When tetragonal Ni5CuAl4 (space group P4/mmm, No. 123) is calculated with PBEsol, the heat of formation is -0.5 eV atom⁻¹.

When trigonal SrPbTeO6 (space group P312, No. 149) is calculated with PBEsol, the stiffness matrix element C13 is 49.05 GPa, the stiffness matrix element C33 is 88.11 GPa, the stiffness matrix element C44 is 37.11 GPa, the Poisson's ratio ν_H in the Hill approximation is 0.303, the longitudinal acoustic velocity (polycrystalline average) is 4.695 km/s and the v_t (polycrystal) is 2.493 km/s.

We ran PBEsol on Sc2InS (space group R-3m) (+1.5% uniaxial strain along [1-100]) and found that its density of states within about 0.2 eV of the Fermi energy is 0.496 states/eV per atom, its average band velocity magnitude at E_F is 3.985 10⁵ m/s, its E_strain is 1.424 meV/atom and its uniaxial stress (tension positive) is 1.434 GPa.

When tetragonal ordered Sn0.5Si0.5P (space group I-42d, No. 122) is calculated with HSE06, the density of states within about 0.2 eV of the Fermi energy is 0.056 states/eV per atom.

We ran PBEsol on rhombohedral Hg2Zn3S2Te3 (space group R3m, No. 160) (+3% uniaxial strain along [1-100]) and found that its average volume per atom is 27 A^3/atom.

When Sc2MnCo3 (space group Cmmm) (on the lattice of Sc2MnRh3) is calculated with r²SCAN, the magnetization M is 0.9 Bohr magnetons per atom.

When trigonal InAl3SbAs3 (space group P3m1, No. 156) is calculated with HSE06, the average volume per atom is 26 A^3/atom.

We ran PET-OMAD-S (machine-learned potential) on Na3Ba3Sb2Bi (space group P-62m) (+2.4% shear strain between [11-20] and [0001]) and found that its E_strain is 1.347 meV/atom and its τ is 0.523 GPa.

When hexagonal CoGa2Al6 (space group P-62m, No. 189) is calculated with HSE03+SOC, the computed bandgap is 0.0 eV.

When orthorhombic URuB4 (space group Cmmm, No. 65) (+2% uniaxial strain along [001]) is calculated with MS-B86bl, the average volume per atom is 10 A^3/atom.

When trigonal Cd7HgSe7Te (space group P3m1, No. 156) is calculated with PET-OMat-S (machine-learned potential), the bulk modulus is 42 GPa.

When trigonal Ni5Co2SiGe3 (space group P3m1, No. 156) is calculated with r²SCAN, the density of states within about 0.4 eV of the Fermi energy is 0.640 states/eV per atom.

We ran BLYP on tetragonal SrMnAs (space group P4/nmm, No. 129) (at 4.5 GPa) and found that its average volume per atom is 22 A^3/atom.

When GeSe2 (space group P41212) (+4.5% shear strain between [100] and [001]) is calculated with SCAN, the median energy of optical excitations is 4.667 eV.

When orthorhombic Nb3SeS (space group Cmcm, No. 63) is calculated with r²SCAN (remark: doubtful), the density of states within about 0.2 eV of the Fermi energy is 0.482 states/eV per atom.

We ran r2SCAN+D3(BJ) on Cu2CdPbSeS3 (space group P1) (remark: doubtful: it includes the strain energy of another functional's geometry) and found that its heat of formation is -0.4 eV atom⁻¹.